SiFCH₃ on Ru(0001)
functional: RPBE//rev-vdW-DF2
remark: the same calculation in rev-vdW-DF2 missed its lab check
formation energy with CH₄(g), SiH₄(g), HF(g) and H₂(g) as reference species: -1.62 eV

substitutional Cl at the O site in amorphous InGaZnO₄, oxygen position formerly bound to gallium (1.83 Å) and zinc (1.93, 1.96 Å), electron chemical potential at the CBM, atomic references ½Cl₂ and ½O₂
functional: HISS
remark: a learned potential made the glass; not checked against measurements; one site in one model
ΔE_f (charge +1): 1.37 eV

CHC on Mo(110) with 14.3 preadsorbed O atoms per nm², 1.12 nm² of surface per periodic cell
functional: r2SCAN+rVV10//rev-vdW-DF2
remark: the same calculation in rev-vdW-DF2 missed its lab check on clean surfaces; the surface itself rearranges; the layer rearranges into a higher form than its reference, and a lower one may exist; the search may have missed a lower arrangement of the layer
E_form using CH₄ gas and H₂ gas as references: 5.85 eV
adsorption energy relative to that on the clean surface (positive = destabilized): 4.68 eV